clean GaN(0001)-(2×2) surface with Ga adatoms, reaction GeH4(g) → GeH3* + H* (dissociative adsorption; GeH3 goes to the Ga rest atom and H to the Ga adatom) at an adatom and the nearest rest atom (bare Ga and bare Ga), surface cell area 1.05 nm² | r2SCAN+rVV10 | Ge-Ga distance at the transition state (a bond that the reaction forms): 2.72 Å | H-Ga distance at the transition state (a bond that the reaction forms): 2.14 Å | Ge-H distance at the transition state (a bond that the reaction breaks): 1.75 Å | lower bound on the transition state's imaginary frequency: 566 cm-1